Calculated properties

When barium platinate in P63mc, hexagonal is calculated with DFT-HSE06 (remark: doubtful), the effective mass of electrons is 1.48 m_0.

We ran HLE16 on BaAgBiTe3 in P21/m, monoclinic and found that its effective mass of electrons is 0.34 m_0.

We ran DFT-r2SCAN on Mg2Cd2S2TeSe in Pm, monoclinic and found that its effective mass of electrons is 0.20 m_0.

We ran rMS-RPBEl on HfSSe in C2/c, monoclinic (remark: doubtful) and found that its effective mass of electrons is 0.53 m_0.

When a freestanding sheet of ZrPt2Se5Te in Cm, monoclinic (2L) is calculated with r2SCAN+D3(BJ) (remark: doubtful), the effective mass of electrons is 0.74 m_0.

When In2SeS in P2/m, monoclinic is calculated with HSE03+SOC (remark: doubtful), the effective mass of electrons is 0.30 m_0.

When GaAl4N5 in I4/m, tetragonal is calculated with r2SCAN+D4, the effective mass of electrons is 0.47 m_0.

When Zr2TiS4Se2 in Cm, monoclinic is calculated with optB88-vdW (remark: doubtful), the effective mass of electrons is 0.70 m_0.

We ran r2SCAN+rVV10 on a sheet of ScInS3 in Cmc21 (1 layer) (remark: doubtful) and found that its effective mass of electrons is 0.80 m_0.

When CuInSeS in Cc, monoclinic is calculated with DFT-HSE06, the effective mass of electrons is 0.12 m_0.

When CaLi4P2 in C2/m, monoclinic is calculated with DFT-PBEsol (remark: doubtful), the effective mass of electrons is 0.42 m_0.

When BaSrMgS2Br2 in Cmcm, orthorhombic is calculated with DFT-PBEsol (remark: doubtful), the effective mass of electrons is 0.62 m_0.

We ran DFT (LDA) on CsRbLi2Cd2Te4 in C222, orthorhombic and found that its effective mass of electrons is 0.15 m_0.

We ran DFT-r2SCAN on K2TlPO4 in Imm2 (remark: doubtful) and found that its effective mass of electrons is 1.13 m_0.

When Ag4CuAuV2Te8 in I-4m2, tetragonal is calculated with DFT (LDA) (remark: doubtful), the effective mass of electrons is 1.44 m_0.

When Ba4ZrTa2RuO12 in R-3m, rhombohedral is calculated with DFT-HSE06, the effective mass of electrons is 0.89 m_0.

When In2Al6AsPSb6 in Cm is calculated with SCAN+rVV10, the effective mass of electrons is 0.10 m_0.

We ran r2SCAN+rVV10 on AuAlS2 in P2/c, monoclinic and found that its effective mass of electrons is 0.29 m_0.

We ran optB88-vdW on BaPbCl4 in P4/mmm, tetragonal and found that its effective mass of electrons is 0.44 m_0.

We ran r2SCAN+D3(BJ)-ATM on Rb2PdSSe in Cmc21, orthorhombic and found that its effective mass of electrons is 0.76 m_0.

We ran DFT (LDA) on In2SeS4 in C2/m and found that its effective mass of electrons is 0.28 m_0.

When Sr3AsBi in Pmmn, orthorhombic is calculated with r2SCAN+SOC, the effective mass of electrons is 0.23 m_0.

When MgPb2SnSe4 in C2/m, monoclinic is calculated with DFT-r2SCAN, the effective mass of electrons is 0.23 m_0.

We ran DFT-r2SCAN on Cs2SbOF5 in I4mm, tetragonal and found that its effective mass of electrons is 0.77 m_0.